Simulation summary

| Compound | Symmetry | Functional | Result |
|---|---|---|---|
| La6Fe9Al4As | I4/mcm | r2SCAN | La 5d PDOS per atom integrated over occupied states 2.3; band center ε_5d − E_F of occupied La states -1.65 eV; La 4f PDOS per atom integrated over occupied states 0.1; band center ε_4f − E_F of occupied La states -1.26 eV; Fe 3d PDOS per atom integrated over occupied states 6.7; band center ε_3d − E_F of occupied Fe states -2.61 eV |
| NbRb2S3 | No. 2 | r²SCAN+rVV10 | shortest Nb–S bond length 2.28 Å; shortest Rb–S bond length 3.32 Å |
| IrYB | No. 187 | r2SCAN | CIELAB lightness L* 71; a* coordinate in CIELAB color space -3; yellowness (b*) 2; colour coordinate C* (CIELAB) 4 |
| TiBi3O7 | No. 20 | HSE06 | minimum electron effective mass m*_e,min over all directions 0.22 m0; largest eigenvalue of the electron effective-mass tensor 2.3 m0; density of states effective mass for electrons 0.73 m0; electron effective density of states (Nc) at 300 K 1.6e+19 per cm³; m_h* 0.58 m0; smallest principal hole effective mass 0.30 m0 |
| SrCaCu2 | R3m | r²SCAN+rVV10 | wavelength of the dip in R(λ) 410 nm; reflectance at the dip 37 % |
| Pd2HfLa | No. 123 | r2SCAN | reflectance (λ = 450 nm) 42 %; reflectance (λ = 550 nm) 46 %; reflectance (λ = 633 nm) 52 %; reflectance (λ = 650 nm) 54 % |
| C18H21O6P | No. 1 | r²SCAN+rVV10 | elastic tensor component C11 24.0 GPa; elastic tensor component C12 8.9 GPa; elastic tensor component C13 6.0 GPa; elastic tensor component C22 18.2 GPa; elastic tensor component C23 8.7 GPa; elastic tensor component C33 20.8 GPa |
| NiCoTe4 | P2/m | r²SCAN+rVV10 | Ni 3d partial density of states at the Fermi level per eV per Ni atom 0.24; Co 3d partial density of states at the Fermi level per eV per Co atom 0.29; Te 5s partial density of states at the Fermi level per eV per Te atom 0.012; Te 5p partial density of states at the Fermi level per eV per Te atom 0.36 |
| Lu4Sr3O9 | No. 155 | r2SCAN | bulk modulus K 126 GPa |
| TiNb2Ga | P4/mmm | r2SCAN | mean Ti Bader volume 11.4 Å³; mean Nb Bader volume 18.1 Å³; mean Ga Bader volume 19.4 Å³ |
| Co2Tl3KCl8 | No. 164 | r²SCAN+U+rVV10 | enthalpy of formation -1.21 eV atom⁻¹ |
| Sr4As2N | No. 139 | r²SCAN+rVV10 | DOS(E_F) 0.48 per eV per atom |
| MoMgO4 | No. 141 | r2SCAN | density of states effective mass for electrons 1.7 m0; electron effective density of states (Nc) at 300 K 5.6e+19 per cm³; energy offset of the second conduction band from the first 0.26 eV; m_h* 4.0 m0; hole density-of-states effective mass 7.1 m0; effective valence band density of states (300 K) 4.7e+20 per cm³ |
| K2ZnGeO4 | Pca21 | r2SCAN | density of states effective mass for electrons 0.40 m0; electron effective density of states (Nc) at 300 K 6.5e+18 per cm³; energy offset of the second conduction band from the first 0.62 eV; m_h* 35 m0; hole density-of-states effective mass 15 m0; effective valence band density of states (300 K) 1.4e+21 per cm³ |
| SrGeN2 | C2/c | r2SCAN | shortest Ge–N bond length 1.87 Å; shortest Sr–N bond length 2.56 Å |
| Rh6CrW | No. 123 | r2SCAN | absorption cross section per unit volume of a small sphere in water from 400 to 700 nm 7.0 μm²/μm³; absorption cross section per unit volume of a small sphere in water from 700 to 1350 nm 2.8 μm²/μm³ |